LiAgRuBr6 (space group P-31c) | HSE06 | calculated minimum vertical gap between the valence and conduction bands 0.96 eV
Ag₂HgSiTe₃Se (space group Cm, monoclinic) | r2SCAN+rVV10 shifted to the HSE06 gap | refractive index for 589 nm light polarised at an angle of 60° to the a-axis 3.35 | refractive index at 589 nm at 24° to the c axis 3.44 | nb(589 nm) 3.52
Cs₃LuSb₂O₆ (space group P3̄m1, trigonal) | r²SCAN | average Bader volume of Cs 33.5 Å^3 | average Bader volume of Lu 12.2 Å^3 | average Bader volume of Sb 27.3 Å^3 | average Bader volume of O 15.8 Å^3
BaTeSe₃ (space group Pnma, orthorhombic) | r2SCAN+rVV10 | calculated smallest direct gap including spin–orbit coupling (SOC) 1.48 eV
LaAgTe2 (space group P2/m) | r2SCAN+rVV10 | Ag 4d electron count per atom (filled states) 9.9 | centroid of the occupied Ag 4d PDOS (E_VBM = 0) -4.04 eV | La 5d electron count per atom (filled states) 1.9 | La 4f electron count per atom (filled states) 0.2 | centroid of the occupied La 4f PDOS (E_VBM = 0) -1.06 eV | Te 5s electron count per atom (filled states) 1.7
FrCrBr₃ (space group C2/m, monoclinic) | r2SCAN+U+rVV10 | effective DOS Nv (T = 300 K) 4.8e+20 cm^-3 | separation of the two highest valence bands in the VBM spin channel 1.05 eV | separation of the valence-band edges of the two spin channels 0.12 eV
Mg₃BN₃ (space group P4/mmm, tetragonal) | r²SCAN | ratio of bulk to shear moduli (K/G) 2.08 | longitudinal sound velocity vL 8.54 km s⁻¹ | transverse sound velocity 4.62 km s⁻¹ | mean acoustic wave velocity 5.16 km s⁻¹ | TD 698 K | amorphous limit of the lattice thermal conductivity 2.0 W/(m K)
CrOF (space group P2₁/c, monoclinic) | r2SCAN+U | average net Bader charge per Cr atom 1.93 e | average net Bader charge per O atom -1.16 e | average net Bader charge per F atom -0.77 e
Rb₈Co₃O₈ (space group C2/m, monoclinic) | r2SCAN+U | energy above the convex hull 6 meV per atom | crystallographic density Dx 3.67 g/cm3
Er₂Ni₁₂P₇ (space group P6̄, hexagonal) | r²SCAN | hyperbolic bandwidth 0.00 eV | mean interband ε″ (800–2500 nm) 41
KScPuCl₆ (space group P3̄1c, trigonal) | r2SCAN+U | local magnetic moment on Sc 0.16 μ_B | local magnetic moment on Pu 5.34 μ_B
Ba₂ZnBiAs (space group Cmc2₁, orthorhombic) | r2SCAN+rVV10 | average Bader volume of Ba 30.4 Å^3 | average Bader volume of Zn 20.4 Å^3 | average Bader volume of Bi 47.7 Å^3 | average Bader volume of As 40.5 Å^3